According to r2SCAN, rhombohedral ZnNi3O7 (R-3) (+1% biaxial strain in the (0001) plane) has a cell volume per atom of 10.1 Å^3/atom.

According to SG4, tetragonal ordered CaIn0.5Ga0.5N (P4mm) has an E_form of -0.63 eV atom⁻¹.

At the PET-OMat-S (machine-learned potential) level, monoclinic SnMg3SrN4 (Cm) shows a Voigt–Reuss–Hill shear modulus of 45.53 GPa, a modulus of elasticity (Hill average) of 117.6 GPa, an isotropic Poisson ratio (VRH) of 0.292, a polycrystalline P-wave velocity of 6.030 km/s, a v_t (polycrystal) of 3.270 km/s and a Debye temperature Θ_D from the average sound velocity of 445.2 K.

At the r2SCAN level, orthorhombic Sn2Cd2La3 (Immm) shows an E_form of -0.69 eV atom⁻¹.

According to MACE-MPA-0 (machine-learned potential), tetragonal GaAg8 (I4/mmm) (remark: without LO-TO splitting) has a highest-frequency Γ mode without LO–TO splitting of 132 1/cm.

According to PBEsol, monoclinic GaNaAs (C2/m) has an E_form of -0.37 eV atom⁻¹.

According to r2SCAN, tetragonal Ag2AuMg3 (P4/mmm) has a DOS near E_F (about ±0.2 eV) of 0.278 states/eV per atom.

According to PBEsol, tetragonal BiNiPd6 (P4/mmm) (-2% uniaxial strain along [001]) has a mean lateral strain ε_lat of 0.900 %.

According to PBEsol, cubic TiZnBr6 (Fm-3m) has a cell volume per atom of 32.5 Å^3/atom.

According to GFN1-xTB (tight binding), Nb2WS2Se4 (P3m1) has a DOS near E_F (about ±0.2 eV) of 1.051 states/eV per atom.

At the vdW-DF level, triclinic SnC2N2Se2 (P-1) shows a direction-averaged hole mass m_h (harmonic mean) of 0.693 m₀.

At the r2SCAN level, orthorhombic CdNa2SiSeS3 (Cmm2) shows a conduction-band effective mass of 0.30 m₀.

According to vdW-DF2, Sr4CrFeO6 (C2/m) (+1.6% uniaxial strain along [001]) has a net magnetization of 0.17 μ_B/atom.

According to r2SCAN, trigonal Hf2NbCr3N6 (P3m1) has a cell volume per atom of 10.2 Å^3/atom.

At the r²SCANh level, monoclinic PtZnY2O6 (C2/m) shows a calculated bandgap of 3.20 eV.

At the r2SCAN level, Cu9In2Ge (P4/mmm) shows an a-axis length of 3.770 Å, a c-axis length of 11.25 Å, a theoretical density of 9.081 g/cc and a ⟨d_NN⟩ of 2.617 Å.